Formula & Space group & Case & Functional & Remark & Result \\
\hline
tetragonal TiTaMoAl & P4mm & substitutional niobium on the tantalum site (Nb$_{\mathrm{Ta}}$), sublattice concentration 1/8 & PET-OMAD-S (machine-learned potential) & - & substitution energy E$_{sub}$ 0.1 eV \\
VW2GeSi5 & Fmm2 & (010) surface, 20.4 Å film & optB86b-vdW & doubtful: it includes the strain energy of another functional's geometry & surface energy σ 2.7 J m⁻² \\